We ran r2SCAN meta-GGA on the Va_Zn^× defect (site 1 of 2) in Hg3Se5Zn2 (Cm) (relative to the pure elements, supercell of 30 atoms) (remark: doubtful) and found that its E_f is 3.05 eV.
We ran MACE-MPA-0 (machine-learned potential) on the Va_Al^× defect (site 2 of 4) in Al8Hf3Sc (P3m1) (relative to the pure elements, supercell of 36 atoms) and found that its E_f is 1.66 eV.
When the Au_Zn^× defect in AuGaSrZn2 (I4mm) (relative to the pure elements, supercell of 25 atoms) is calculated with r2SCAN meta-GGA, the E_f is -0.29 eV.
We ran DFT (PBEsol) on a neutral Ti-on-Hf antisite in Hf2TiSi2 (P4/mbm) (30-atom cell, from the pure elements) and found that its E_f is 0.22 eV.
When the Va_Ta^× defect (site 4 of 5) in MoTa7 (Pmmm) (32-atom supercell, Mo-rich conditions) is calculated with SevenNet-l3i5 (machine-learned potential), the E_f is 2.74 eV.
We ran SCAN on the Va_N^× defect (next to 4 Hf and 2 Mg) in Hf3MgN4 (Pm-3m) (relative to the pure elements, supercell of 32 atoms) (remark: doubtful: it includes the strain energy of another functional's geometry) and found that its E_f is 4.56 eV.
We ran HSE06 hybrid DFT on the Xe_i^× defect in S3Zr2 (P-31c) (40-atom supercell, S-rich conditions) (remark: doubtful: it includes the strain energy of another functional's geometry) and found that its E_f is 5.60 eV.
When the La_i^× defect in La5SnZn2 (I4/mcm) (relative to the pure elements, supercell of 32 atoms) is calculated with AM05 (remark: doubtful: it includes the strain energy of another functional's geometry), the E_f is 0.58 eV.